Q: What does HSE06-D3(BJ)//r²SCAN+rVV10 give for the reaction Mo(CO)6 → Mo(CO)5* + CO on H-passivated Si(110) with a single H bonded to every outermost Si atom (slab cell with a surface area of 1.25 nm²) (remark: r2SCAN+rVV10 missed its lab check on barriers)?
A: The activation barrier from the adsorbed state is 1.43 eV and the transition-state energy relative to the separated reactants is 1.00 eV.

Q: What does ωB97M-V//r²SCAN+rVV10 give for the reaction C3H4F3S* → C3H3F3 + S* + H* at a full inhibitor layer of CF3C2H4SH (bound by CF3C2H4SH + OH* → C3H4SF3* + H2O; 3.3 per nm²) on amorphous HfO₂ surface with an OH density of 6.7 nm⁻² (slab cell with a surface area of 1.19 nm²) (remark: r2SCAN+rVV10 missed its lab check on layers' densities and losses; one patch of a glass that a learned potential made)?
A: The barrier height is 2.19 eV, the reaction energy ΔE, products in the adsorbed state is 1.35 eV, the ΔE_rxn (separated products) is 2.05 eV and the byproduct desorption energy, E_des is 0.70 eV.

Q: What does RPBE//r²SCAN+rVV10 give for the reaction Ru(EtCp)2 → C14H17Ru* + H* (by C-H scission; Ru(EtCp)2 = bis(ethylcyclopentadienyl)ruthenium) on clean iridium (111) surface (slab cell with a surface area of 1.02 nm²) (remark: r2SCAN+rVV10 missed its lab check on barriers; a higher saddle may lie on the way; crowded by its periodic images; the adsorbed molecule has a nearly broken bond)?
A: The activation barrier from the adsorbed state is 1.14 eV.

Q: What does r²SCAN+rVV10 give for the reaction butanal → butanal* (bound by its C and its O, with one of the surface's OH pulled off it and onto the C in the product's settled form) on amorphous Al2O3 with 7.2 OH per nm² (1.11 nm² cell) (remark: this method missed its lab check on barriers; includes a surface proton's move; one patch of a glass that a learned potential made; the slab has a lower form)?
A: The activation barrier from the adsorbed state is 1.43 eV.

Q: What does optB88-vdW//r²SCAN+rVV10 give for the reaction Ta(NtBu)(NMe2)3 → Ta(NtBu)(NMe2)2* + NMe2* (Ta(NtBu)(NMe2)3 = (tert-butylimido)tris(dimethylamido)tantalum) on bare Cu(111) (1.48 nm² cell) (remark: r2SCAN+rVV10 missed its lab check on barriers)?
A: The activation barrier from the adsorbed state is 0.65 eV and the transition-state energy relative to the separated reactants is -0.97 eV.

Q: What does r²SCAN+rVV10 give for the reaction Co(CO)2* + H2 → CoH(CO)2* + H* (with that H on an atom that held the fragment) on TiN(111), with a full layer of O in the places of the next N, and H on one O in three, carrying the product of O-H* + CoCp(CO)2 → O-Co(CO)2* + CpH (0.93 nm² cell) (remark: not checked against measurements; includes a rearrangement of the surface; the precursor's own reaction is doubtful)?
A: The activation barrier from the adsorbed state is 0.51 eV.

Q: What does RPBE//r²SCAN+rVV10 give for the reaction Hf(MeCp)2Me2 → HfC7H10* + C6H7* + CH3* (in which further bonds part too; Hf(MeCp)2Me2 = dimethylbis(methylcyclopentadienyl)hafnium) on bare Ru(0001) (1.57 nm² cell) (remark: r2SCAN+rVV10 missed its lab check on barriers; a higher saddle may lie on the way; a lower path may exist; other bonds change too; the adsorbed molecule has a nearly broken bond; the saddle may be that of another motion)?
A: The activation barrier from the adsorbed state is -0.03 eV.

Task: estimate the r²SCAN+rVV10 result for the reaction Ru(PhEt)(Et-chd·H)* + H2 → RuH(PhEt)(Et-chd·H)* + H* (with that H on an atom that held the fragment) on β-Si3N4(0001) with 6.0 OH and 6.0 NH per nm², carrying the product of O-H* + Ru(PhEt)(Et-chd) → O-Ru(PhEt)(Et-chd·H)* (slab cell with a surface area of 1.50 nm²) (remark: not checked against measurements; a lower path may exist; the slab has a lower form).
Answer: activation barrier from the adsorbed state 0.85 eV and transition-state energy relative to the separated reactants 0.77 eV

Q: What does r²SCAN+rVV10 give for the reaction C4H9S* + H2O → BuSH + OH* at a full inhibitor layer of butanethiol (bound by BuSH → C4H9S* + H*; 5.1 per nm²) on clean C54-TiSi₂(001) surface (slab cell with a surface area of 1.57 nm²) (remark: this method missed its lab check on layers' densities and losses; a higher saddle may lie on the way; the slab has a lower form)?
A: The activation barrier from the adsorbed state is 0.47 eV and the transition-state energy relative to the separated reactants is 0.23 eV.

Task: estimate the r²SCAN+rVV10 result for the reaction MoF6 → MoF5* + F* on GaN(0001) with a mixed 3:1 OH:H₂O termination, one group on every top Ga atom (slab cell with a surface area of 1.05 nm²) (remark: this method missed its lab check on barriers; includes a surface proton's move; other bonds change too; the polar slab has an unscreened field; the saddle may be that of another motion; the slab has a lower form).
Answer: activation barrier from the adsorbed state 1.24 eV

Q: What does optB88-vdW//r²SCAN+rVV10 give for the reaction MoO2Br* + H2 → MoHO2* + HBr on amorphous WO3 with 4.1 OH per nm² (a model of tungsten's native oxide), carrying the product of O-H* + MoO2Br2 → O-MoO2Br* + HBr (1.46 nm² cell) (remark: not checked against measurements; one patch of a glass that a learned potential made)?
A: The activation barrier from the adsorbed state is 1.14 eV, the transition-state energy relative to the separated reactants is 1.00 eV, the reaction energy from the separated reactants to the adsorbed products is 0.90 eV, the overall reaction energy, separated reactants to separated products is 1.30 eV and the byproduct desorption energy, E_des is 0.40 eV.

Q: What does r²SCAN+rVV10 give for the reaction Hf(NEtMe)4 → Hf(NEtMe)3* + NEtMe* (Hf(NEtMe)4 = tetrakis(ethylmethylamido)hafnium) on clean cobalt (0001) surface (slab cell with a surface area of 1.47 nm²) (remark: this method missed its lab check on barriers; from a constrained structure, not a true saddle)?
A: The activation barrier from the adsorbed state is 0.38 eV and the transition-state energy relative to the separated reactants is -2.22 eV.

Task: estimate the optB88-vdW//r²SCAN+rVV10 result for the reaction MoOF3* + H2 → MoHF3(OH)* on hydroxylated monoclinic ZrO₂(1̄11) slab with 4.5 bridging OH groups per square nanometre, bearing the O-H* + MoOF₄ → O-MoOF₃* + HF product (slab cell with a surface area of 1.33 nm²) (remark: not checked against measurements; includes a rearrangement of the surface).
Answer: activation barrier from the adsorbed state 1.51 eV

Task: estimate the optB88-vdW//r²SCAN+rVV10 result for the reaction C4H9S* → C4H8 + S* + H* at a full inhibitor layer of butanethiol (bound by BuSH → C4H9S* + ½ H2; 5.0 per nm²) on (110)-oriented Mo with a (2×1) superstructure of O in threefold hollows (one O per two surface Mo atoms) (slab cell with a surface area of 1.82 nm²) (remark: r2SCAN+rVV10 missed its lab check on layers' densities and losses).
Answer: barrier height 1.35 eV, reaction energy ΔE, products in the adsorbed state 0.29 eV, ΔE_rxn (separated products) 1.19 eV and byproduct desorption energy, E_des 0.90 eV

Q: What does rev-vdW-DF2//r²SCAN+rVV10 give for the reaction MoF6 → MoF5* + F* (with one of the surface's O pulled off it and onto the Mo) on amorphous InGaZnO4 with 6.9 OH per nm² (1.16 nm² cell) (remark: r2SCAN+rVV10 missed its lab check on barriers; a lower, reacted state exists; an approximate top, which may be no true saddle; includes a rearrangement of the surface; one patch of a glass that a learned potential made; other bonds change too; the saddle covers only part of the step; the saddle may be that of another motion; the slab has a lower form)?
A: The activation barrier from the adsorbed state is 0.08 eV.

Task: estimate the r²SCAN+rVV10 result for the reaction Mo(CO)2(NO)* + H2 → Mo(CO)(NO)(H2)* + CO on amorphous TiO2 with 4.1 OH per nm², carrying the product of O-H* + Mo(MeCp)(CO)2(NO) → O-Mo(CO)2(NO)* + MeCpH (1.46 nm² cell) (remark: not checked against measurements; one patch of a glass that a learned potential made).
Answer: activation barrier from the adsorbed state 2.06 eV, transition-state energy relative to the separated reactants 1.71 eV, reaction energy from the separated reactants to the adsorbed products 1.24 eV, overall reaction energy, separated reactants to separated products 1.38 eV and byproduct desorption energy, E_des 0.14 eV

Task: estimate the HSE06-D3(BJ)//r²SCAN+rVV10 result for the reaction Ru(CO)3(tmm·H)* + H2 → RuH(CO)3* + tmm·H2 on amorphous MoO3 with 4.1 OH per nm² (a model of molybdenum's native oxide), carrying the product of O-H* + Ru(tmm)(CO)3 → O-Ru(CO)3(tmm·H)* (1.46 nm² cell) (remark: not checked against measurements; one patch of a glass that a learned potential made).
Answer: activation barrier from the adsorbed state 1.35 eV, transition-state energy relative to the separated reactants 1.13 eV, reaction energy from the separated reactants to the adsorbed products -0.53 eV, overall reaction energy, separated reactants to separated products 0.43 eV and byproduct desorption energy, E_des 0.96 eV

Q: What does HSE06-D3(BJ)//r²SCAN+rVV10 give for the reaction MoCl5 → MoCl4(Cl)* + Cl* (in which the surface's Si-Cl bond parts, with what it took from the surface in brackets) on (101)-oriented α-cristobalite SiO₂ capped with 4.9 Cl atoms per nm² of surface (slab cell with a surface area of 1.63 nm²) (remark: r2SCAN+rVV10 missed its lab check on barriers)?
A: The activation barrier from the adsorbed state is 1.46 eV and the transition-state energy relative to the separated reactants is 0.92 eV.

Task: estimate the RPBE//r²SCAN+rVV10 result for the reaction Ru(acac)3 → C15H20O6Ru* + H* (by C-H scission; Ru(acac)3 = tris(acetylacetonato)ruthenium) on clean platinum (111) surface (slab cell with a surface area of 1.67 nm²) (remark: r2SCAN+rVV10 missed its lab check on barriers; its electronic state is in doubt; the adsorbed molecule has a nearly broken bond).
Answer: activation barrier from the adsorbed state 0.91 eV

Q: What does HSE06-D3(BJ)//r²SCAN+rVV10 give for the reaction Ge-H* + MoO2Cl2 → Ge-(MoO2Cl2·H)* on H-terminated Si₀.₅Ge₀.₅(100)-(2×1) (one H per dimer atom) (slab cell with a surface area of 1.22 nm²) (remark: r2SCAN+rVV10 missed its lab check on barriers; one random arrangement of the alloy)?
A: The activation barrier from the adsorbed state is 1.00 eV and the transition-state energy relative to the separated reactants is 0.34 eV.

Q: What does HSE06-D3(BJ)//r²SCAN+rVV10 give for the reaction Si-H* + HfCp(NMe2)3 → Si-Hf(C5H5)(NMe2)2* + HNMe2 (HfCp(NMe2)3 = (cyclopentadienyl)tris(dimethylamido)hafnium) on H-passivated 4H-SiC(0001) with one H atom per top-layer Si (slab cell with a surface area of 0.98 nm²) (remark: r2SCAN+rVV10 missed its lab check on barriers; from a constrained structure, not a true saddle; on the hexagonally stacked one of this polytype's two terraces)?
A: The activation barrier from the adsorbed state is 1.67 eV and the transition-state energy relative to the separated reactants is 0.87 eV.

Task: estimate the optB88-vdW//r²SCAN+rVV10 result for the reaction HfCl4 → HfCl3* + Cl* on bare W₂N(001) isostructural with tetragonal β-Mo₂N (slab cell with a surface area of 1.46 nm²) (remark: r2SCAN+rVV10 missed its lab check on barriers; its electronic state is in doubt; the slab has a lower form).
Answer: activation barrier from the adsorbed state 0.81 eV and transition-state energy relative to the separated reactants -3.15 eV

Q: What does rev-vdW-DF2//r²SCAN+rVV10 give for the reaction Ru(chd)(CO)3 → Ru(chd)(CO)2* + CO* (Ru(chd)(CO)3 = tricarbonyl(1,3-cyclohexadiene)ruthenium) on Ru(0001) surface covered by disordered RuO₂ with 3.8 OH/nm² (Ru native-oxide model) (slab cell with a surface area of 1.57 nm²) (remark: r2SCAN+rVV10 missed its lab check on barriers; a lower, reacted state exists; its electronic state is in doubt; one patch of a glass that a learned potential made)?
A: The activation barrier from the adsorbed state is 0.92 eV.

Q: What does optB88-vdW//r²SCAN+rVV10 give for the reaction O-H* + MoCl5 → O-MoCl4* + HCl on hydroxylated rutile SnO2(110), with 4.7 terminal OH and 4.7 bridging OH per nm² (1.29 nm² cell) (remark: r2SCAN+rVV10 missed its lab check on barriers; includes a surface proton's move; other bonds change too; sensitive to the slab's thickness; the saddle may be that of another motion)?
A: The activation barrier from the adsorbed state is 0.76 eV.